Computed values

With ωB97M-V//ωB97X-D3(BJ), we obtain for the gas-phase ion-pair formation e⁻ + Sc(NH2)(OEt)2 → Sc(OEt)2⁺ + NH2⁻ + e⁻ (remark: not checked against measurements) a thermochemical threshold at 0 K of 9.17 eV.

Calculations on the gas-phase dissociative ionization e⁻ + HfF2(NMe2) → HfF2 + NMe2⁺ (rearranged) + 2 e⁻ with r2SCAN-D4//ωB97X-D3(BJ) (remark: not checked against measurements; the spin-orbit correction may lower a closed shell slightly too much) yield a thermochemical threshold at 0 K of 10.03 eV.

With PBE0-D3(BJ)//ωB97X-D3(BJ), we obtain for the gas-phase ion-pair formation e⁻ + MoO2H(iPr-amd) → Mo(O)H(iPr-amd)⁺ + O⁻ + e⁻ (iPr-amd: N,N'-diisopropylacetamidinato) (remark: not checked against measurements) a thermochemical threshold at 0 K of 11.20 eV.

With CCSD(T)//ωB97X-D3(BJ), we obtain for the gas-phase dissociative ionization e⁻ + Mg(EtCp)(NH2) → Mg(NH2) + EtCp⁺ + 2 e⁻ (remark: not checked against measurements; a ground state's spin is unsure) a thermochemical threshold at 0 K of 11.59 eV.